DFT results

B20 PtAl [P213] by PBEsol + Boltzmann transport (remark: the same calculation in r2SCAN missed its lab check) -> intrinsic (phonon-limited) resistivity ρ at 295 K 23.7 μΩ·cm, intrinsic (phonon-limited) resistivity ρ at 373 K 30.2 μΩ·cm, intrinsic (phonon-limited) resistivity ρ at 673 K 53.1 μΩ·cm
amorphous InGaZnO4, In atom (neighbours O at 2.07, 2.13, 2.17, 2.19 and 2.22 Å; nearest metal Zn at 3.06 Å; 4.19 Å from the defect) at an O vacancy (charge +1; the missing O was bonded to 1 In and 3 Zn; nearest metals Zn at 2.0 Å, In at 2.1 Å, Zn at 2.2 Å, Zn at 2.5 Å and Zn at 3.4 Å) by HSE06 on r2SCAN geometries (remark: not checked against measurements; a learned potential made the glass; it may ionize in a larger cell; this method's Ga and In couplings were 30 to 70% too small in two measured radicals; the isotropic part lacks core polarization; this form is never the stable one in HSE06) -> ¹¹⁵In Fermi contact hyperfine coupling 121 MHz, ¹¹⁵In HFCC (smallest-magnitude principal component) 120 MHz, intermediate-magnitude principal value of the ¹¹⁵In hyperfine tensor 120 MHz, principal value of A(¹¹⁵In) with the largest magnitude 123 MHz
vacuum-separated HfO₂ (111) slab containing 5 cation layers and constructed from the monoclinic structure (space group P21/c), HCl adsorbed on both faces, 3 per 49 Å² on each by one-shot HSE06 on r2SCAN+rVV10 orbitals and geometries (remark: this method missed its lab check; sensitive to the arrangement of H; the k-mesh can miss a band edge) -> IP (bulk VBM, higher-vacuum-level side) 9.02 eV, ionization energy from the bulk VBM at the surface with the lower vacuum level 8.96 eV
cluster of 4 Au atoms on Ru(0001), most stable structure located, not reacted with the substrate by RPBE (remark: the same calculation in r2SCAN+rVV10 missed its lab check; a larger cell may hold a lower, longer shape) -> per-atom dissociation energy of the supported cluster into isolated adatoms 0.00 eV, dissociation energy for loss of one atom as an isolated adatom -0.05 eV, energy per atom relative to the bulk metal -0.29 eV, cluster binding energy per atom with respect to atoms in vacuum (> 0 if bound) 2.75 eV, energy cost of dividing into two surface-bound clusters with 2 and 2 atoms 0.03 eV
amorphous InGaZnO_x (In/Ga/Zn molar ratio 5/1/6), O atom (bonded to 2 In and 2 Zn at 2.06 to 2.14 Å), quenched structure 1, no defects by HSE06 on r2SCAN geometries (remark: such values missed their lab check; a learned potential made the glass) -> ¹⁷O quadrupole coupling C_Q (eQV_zz/h) -2.96 MHz
aqueous cleavage of the Si-N bond of Si(NHSiH3)2F-NHSiH3 (a cluster model of silicon nitride) by water (helped by NH4⁺), 1 M etchant, 3 more waters treated explicitly, associative channel by ωB97M-V/SMD//B3LYP-D4 (remark: this method missed its lab check) -> electronic energy of the third transition state (2 hydrogen transfers) with respect to the isolated reactants 5.3 kJ mol⁻¹, IM4 adduct electronic energy relative to the sum of the isolated reactant energies -64.3 kJ mol⁻¹, relative electronic energy of adduct IM5 (separated reactants as zero) -64.5 kJ mol⁻¹, ΔE_elec of TS4 (Si–N cleavage) vs. separated reactants -47.6 kJ mol⁻¹, relative electronic energy of the product complex (separated reactants set to zero) -90.5 kJ mol⁻¹
OH-terminated α-Al₂O₃(0001) with 15.3 bridging OH nm⁻², band of the O-H stretch of OH bonded to two Al and Hf (one mode per cell) at the reacting site after the step O-H* + Hf(OMe)4 → O-Hf(OMe)3* + MeOH, cell area 1.4 nm² by rev-vdW-DF2 (remark: not checked against measurements; the product may have lower forms) -> infrared intensity I_⊥ (per cell, field perpendicular to the surface plane) 2.0 km/mol
O₂(ads) → 2 O(ads) on mixed-terminated (Al/Ni) NiAl(110) by harmonic transition-state theory on r2SCAN+rVV10//rev-vdW-DF2 (remark: the same calculation in rev-vdW-DF2 missed its lab check on barriers; it probably has a faster way to split; no saddle, as the path falls straight to the products; a reactant or product has no intact minimum) -> log10(k_rev/s⁻¹) at 300 °C, per site at unit coverages -29.0